Crystal  System  Functional  Remark  Result
initially bare cubic TaN(100), then modified (N replaced by 3 Cl: 1.3 per nm²)  recoil ejection of Cl from the surface, outward normal impulse on an outermost chlorine atom bound to 1 surface tantalum atom, recoil energy 4.697 eV, one trajectory in a 0.77 nm² simulation cell at 0 K  r2SCAN molecular dynamics  the fragment may still share charge with the slab where its flight was stopped  F<sub>restoring</sub> on Cl at t = 10.39 fs 2.30 eV/Å; F<sub>restoring</sub> on Cl at t = 23.03 fs 1.96 eV/Å; F<sub>restoring</sub> on Cl at t = 38.27 fs 1.26 eV/Å; F<sub>restoring</sub> on Cl at t = 55.11 fs 0.70 eV/Å; F<sub>restoring</sub> on Cl at t = 71.95 fs 0.43 eV/Å
bare amorphous InGaZnO<sub>4</sub> plus 3.4 HCl/nm²  recoil ejection of Cl from the surface, single trajectory, Cl bonded to 1 surface In atom and 0.01 Å lower than the highest atom, given 4.921 eV of kinetic energy along the outward normal, 1.16 nm² supercell, T = 0 K  r2SCAN molecular dynamics  the fragment may still share charge with the slab where its flight was stopped; a learned potential made the glass  F<sub>restoring</sub> on Cl at t = 10.3 fs 1.76 eV/Å; F<sub>restoring</sub> on Cl at t = 20.8 fs 1.79 eV/Å; F<sub>restoring</sub> on Cl at t = 34.3 fs 1.43 eV/Å; F<sub>restoring</sub> on Cl at t = 47.8 fs 1.07 eV/Å; F<sub>restoring</sub> on Cl at t = 64.3 fs 0.74 eV/Å; F<sub>restoring</sub> on Cl at t = 82.3 fs 0.48 eV/Å